We ran DFT-r2SCAN on Hf3HgN in Pm-3m and found that its largest atom-resolved magnetic moment is 0.03 μ_B, its magnetization is 0.04 T and its modulus of the electron spin polarization P(E_F) is 3 %. When Cu2 Mn1 P2 in P4̄m2 is calculated with DFT-r2SCAN, the largest atom-resolved magnetic moment is 3.59 μ_B, the magnetization is 0.50 T, the modulus of the electron spin polarization P(E_F) is 9 % and the min(E_non-FM) − E_FM is 39 meV per magnetic atom. When Ag1 Au1 Ge2 Sr2 in P6̄m2 is calculated with DFT-r2SCAN, the largest atom-resolved magnetic moment is 0.09 μ_B, the magnetization is 0.04 T, the modulus of the electron spin polarization P(E_F) is 59 % and the min(E_non-FM) − E_FM is 11 meV per magnetic atom. We ran DFT-r2SCAN on Cr1 Os2 Si1 V2 in P3̄m1 and found that its largest atom-resolved magnetic moment is 0.79 μ_B, its magnetization is 0.02 T and its modulus of the electron spin polarization P(E_F) is 56 %. We ran r²SCAN+D4 on ordered Zr₀.₅Ti₀.₅Cl₂ in P6̄m2 and found that its largest atom-resolved magnetic moment is 0.85 μ_B, its magnetization is 0.00 T and its min(E_non-FM) − E_FM is -28 meV per magnetic atom. When Se1 Y2 in P3̄m1 is calculated with DFT-r2SCAN, the largest atom-resolved magnetic moment is 0.24 μ_B, the magnetization is 0.00 T, the modulus of the electron spin polarization P(E_F) is 0.0 % and the min(E_non-FM) − E_FM is -16 meV per magnetic atom. When Co3 Ti1 in I4/mmm is calculated with DFT-r2SCAN, the largest atom-resolved magnetic moment is 1.61 μ_B, the magnetization is 0.91 T and the modulus of the electron spin polarization P(E_F) is 65 %. We ran DFT-PBE on inverse Heusler Fe₂RhGe and found that its largest atom-resolved magnetic moment is 2.87 μ_B, its magnetization is 1.14 T, its modulus of the electron spin polarization P(E_F) is 48 % and its min(E_non-FM) − E_FM is 104 meV per magnetic atom. When C14 VBe₂ in P6₃/mmc is calculated with DFT-r2SCAN (remark: the magnetic order is undecided), the largest atom-resolved magnetic moment is 0.71 μ_B, the magnetization is 0.00 T, the modulus of the electron spin polarization P(E_F) is 0.0 % and the min(E_non-FM) − E_FM is 0.0 meV per magnetic atom. When Li1 Mo2 S4 in I4₁22 is calculated with DFT-r2SCAN (remark: the magnetic order is undecided), the largest atom-resolved magnetic moment is 1.45 μ_B, the magnetization is 0.00 T and the modulus of the electron spin polarization P(E_F) is 0.0 %. We ran r²SCAN+U on Al1 Cr1 F4 Li6 O4 in P2/c and found that its largest atom-resolved magnetic moment is 2.40 μ_B, its magnetization is 0.00 T and its min(E_non-FM) − E_FM is -45 meV per magnetic atom. We ran DFT-r2SCAN on Li3 Pd1 Rh1 in R3̄m and found that its largest atom-resolved magnetic moment is 0.80 μ_B, its magnetization is 0.00 T, its modulus of the electron spin polarization P(E_F) is 0.0 % and its min(E_non-FM) − E_FM is -8 meV per magnetic atom.